Computed values

Ni$_{3}$PtSi$_{4}$Ge$_{4}$ [I4/mmm, No. 139] by r2SCAN+rVV10 (remark: doubtful: it includes the strain energy of another functional's geometry) → ΔH$_{f}$ -0.3 eV/atom
In$_{3}$Al$_{2}$Ga$_{2}$P$_{2}$As$_{5}$ [Cm, No. 8] by HSE06 → ΔH$_{f}$ -0.5 eV/atom
LiYI$_{4}$ [P2/m, No. 10] by r2SCAN (remark: doubtful: it includes the strain energy of another functional's geometry) → ΔH$_{f}$ -1.7 eV/atom
Cr$_{2}$Al$_{3}$ [P4$_{1}$32, No. 213] by PBEsol → ΔH$_{f}$ -0.1 eV/atom; vs observed: Cr0.4Al0.6 (alloy): formation enthalpy = -3.6 kcal/mol, or -0.156 eV/atom
Y$_{2}$Pt$_{3}$Cu [P6$_{3}$/mmc, No. 194] by optB88-vdW (remark: doubtful: it includes the strain energy of another functional's geometry) → ΔH$_{f}$ -1.0 eV/atom
InGa$_{2}$Al$_{2}$P$_{3}$Sb$_{2}$ [C2, No. 5] by PBEsol → ΔH$_{f}$ -0.2 eV/atom
RbKNaSb [P-3m1, No. 164] by r2SCAN → ΔH$_{f}$ -0.6 eV/atom
MoIr$_{4}$Cu$_{3}$Al$_{4}$ [C2, No. 5] by r2SCAN → ΔH$_{f}$ -0.3 eV/atom
Zr$_{4}$CoNi$_{3}$Ge$_{4}$ [I-42m, No. 121] by SevenNet-0 (machine-learned potential) → ΔH$_{f}$ -0.7 eV/atom
Sn6SiGe7 [R3m] by LDA (remark: doubtful: it includes the strain energy of another functional's geometry) → ΔH$_{f}$ 0.1 eV/atom
TiHfTaSe6 [Cm] by r2SCAN+D3(BJ)+SOC (remark: doubtful: it includes the strain energy of another functional's geometry) → ΔH$_{f}$ -1.2 eV/atom
La$_{4}$As$_{2}$TeS [Imma, No. 74] by PET-OMAD-S (machine-learned potential) → ΔH$_{f}$ -1.6 eV/atom
Al4AsP3 [Pm-3m] by SevenNet-0 (machine-learned potential) → ΔH$_{f}$ -0.4 eV/atom
Ga$_{2}$AlAsTeS$_{2}$ [Cm, No. 8] by rSCAN (remark: doubtful: it includes the strain energy of another functional's geometry) → ΔH$_{f}$ -0.6 eV/atom
Ag2GeTe3 [Cmc21] by PET-OMat-S+D3(BJ) (machine-learned potential) → ΔH$_{f}$ 0.0 eV/atom
Ga$_{2}$GeSe [I-42d, No. 122] by r2SCAN+D3(BJ) → ΔH$_{f}$ -0.3 eV/atom